First-principles data

When orthorhombic NbCoB2 (Pnma) (double counting: fixed, bands: pbesol, kelvin: 600) is calculated with PBEsol+DMFT at 600 K with a fixed double counting, paramagnetic, the paramagnet's gap by DMFT is 0.0 eV, the mass enhancement by DMFT is 1.27, the electronic heat capacity coefficient γ by DMFT, per formula unit is 4.7 mJ/(mol K²), the paramagnet's largest lasting local moment along one axis by DMFT is 0.16 μB and the largest instantaneous local moment along one axis by DMFT is 1.68 μB.
When cubic ZrTi2H4 (Fd-3m) is calculated with PBEsol+DMFT at 600 K with a fixed double counting, paramagnetic, the paramagnet's gap by DMFT is 0.0 eV, the mass enhancement by DMFT is 1.17, the electronic heat capacity coefficient γ by DMFT, per formula unit is 1.2 mJ/(mol K²), the largest instantaneous local moment along one axis by DMFT is 1.64 μB and the paramagnet's largest lasting local moment along one axis by DMFT is 0.10 μB.